Task: estimate the r2SCAN meta-GGA result for tetragonal AsCo2Sc5 in I4/mcm.
Answer: electrons per atom (filled shells, Sc 3d) 1.9, band centre from the Fermi level (filled shells, Sc 3d) -1.65 eV, electrons per atom (filled shells, Co 3d) 7.9, band centre from the Fermi level (filled shells, Co 3d) -1.96 eV, electrons per atom (filled shells, As 4s) 1.6 and band centre from the Fermi level (filled shells, As 4s) -11.55 eV

Task: estimate the r2SCAN meta-GGA result for tetragonal In2NTi6 in P4/mmm.
Answer: density 5.98 g/cm³

Q: What does r2SCAN shifted to the HSE06 gap + SOC give for tetragonal Cl2I2PbTl2 in I4/mmm?
A: The refractive index at long wavelengths is 2.34, the electronic permittivity is 5.46, the refractive index at 589 nm is 2.68, the birefringence at long wavelengths is 0.310, the birefringence at 589 nm is 0.403 and the onset of direct absorption at 1 per μm is 2.03 eV.

Task: estimate the r2SCAN+rVV10 result for monoclinic Cu2HfTe3 in P2_1/m.
Answer: electrons per atom (filled shells, Cu 3d) 9.7, band centre from the valence band top (filled shells, Cu 3d) -3.47 eV, electrons per atom (filled shells, Hf 5d) 3.0, electrons per atom (filled shells, Te 5s) 1.8, band centre from the valence band top (filled shells, Te 5s) -11.79 eV and electrons per atom (filled shells, Te 5p) 4.4